First-principles data

compound  space group  functional  longest Pd–neighbour distance in the first coordination sphere [Å]
PtPdSi2  Pmc21  r²SCAN  2.926